Simulation summary

formula; symmetry; system; functional; result; measured
ZnIr₂Mg₃Y₃; P6̄2m, hexagonal; -; r2SCAN; "interband ε2 (0.5 eV) 100; interband ε2 (0.75 eV) 43; interband ε2 (1 eV) 41; interband ε2 (1.25 eV) 30; interband ε2 (1.5 eV) 27; interband ε2 (2 eV) 19"; -
NaCl-type dysprosium monophosphide; -; -; r2SCAN; "shear modulus 66.5 GPa; Young's modulus 161 GPa; Poisson ratio 0.21; density 7.07 g/cm³; hydrostatic bulk modulus 92.4 GPa; universal anisotropy index 0.44"; density = 7.107 g/cm³ (X-ray)
La₂CaN₂; Immm, orthorhombic; -; r2SCAN; "nearest neighbours (La–N) 2.42 Å; nearest neighbours (Ca–N) 2.66 Å"; -
CuPt₃Hf₂; P4mm, tetragonal; -; r2SCAN; "nearest neighbours (Pt–Cu) 2.69 Å; nearest neighbours (Hf–Pt) 2.71 Å"; -
ZnRu2O6; P42/mnm; 99Ru Mössbauer spectrum; r2SCAN; "isomer shift against Ru metal (Ru) 0.04 mm/s; quadrupole coupling (Ru) -0.22 mm/s; field gradient Vzz (Ru) -2.81 ×10²¹ V/m²; field gradient's asymmetry (Ru) 0.97"; -
SrMnO3; C2/c; -; r²SCAN+U shifted to the HSE06 gap; "refractive index at 589 nm (perpendicular to the bc plane) 2.12; refractive index at 589 nm (along b) 2.14; refractive index at 589 nm (along c) 2.44"; -
Cs4V2O7; C2/m; -; r2SCAN; "nearest neighbours (V–O) 1.68 Å; nearest neighbours (Cs–O) 2.95 Å"; -
Y₅Ge₂Bi₂; Cmce, orthorhombic; -; r²SCAN+rVV10; "quadrupole coupling size (Bi) 107 MHz; highest NQR line (Bi) 17.0 MHz"; -
CuCaSrGe₂Si; Fmmm, orthorhombic; -; r2SCAN; "unscreened plasma energy of free electrons 1.84 eV; least unscreened plasma energy over polarisations 1.43 eV; lowest plasmon 13.43 eV; sunlight absorbed by an opaque piece 58 %; daylight through a 10 nm film 23 %; width of hyperbolic range 0.00 eV"; -
C₁₃H₂₁NO₄S; C2, monoclinic; -; r²SCAN+rVV10; "electron density of states mass 1.7 m_e; effective density of conduction states at 300 K 5.6e+19 per cm³; distance to the next conduction band 0.52 eV; hole mass 26 m_e; hole density of states mass 16 m_e; effective density of valence states at 300 K 1.7e+21 per cm³"; -
Bi₂CuSe₄O₁₂; P2₁/c, monoclinic; -; r2SCAN; "energy above hull 0.0 meV/atom; cohesive energy 3.76 eV/atom; density 5.56 g/cm³; formation energy with spin-orbit coupling -0.927 eV/atom"; -
Tc₃K₂S₆; C2/c, monoclinic; -; r²SCAN with spin–orbit coupling; "valence spin splitting 0.00 meV; valence spin splitting coefficient α 0.00 eV Å; conduction spin splitting 0.00 meV; conduction spin splitting coefficient α 0.00 eV Å"; -
Sn₃Pb₂Se₆; C2/m, monoclinic; -; r²SCAN+rVV10; "mean Bader charge (Pb) 0.91 e; mean Bader charge (Sn) 1.08 e; mean Bader charge (Se) -0.84 e"; -
Pd₂NdAs₂; I4/mmm, tetragonal; -; r2SCAN; "nearest neighbours (As–As) 2.49 Å; nearest neighbours (Pd–As) 2.54 Å; nearest neighbours (Nd–As) 3.27 Å"; -
Al₂NiCa; Cmcm, orthorhombic; -; r2SCAN; volume 18.6 Å³ per atom; -
Sr5Si2As6; Pbam; -; r²SCAN+rVV10; formation energy -1.04 eV per atom; -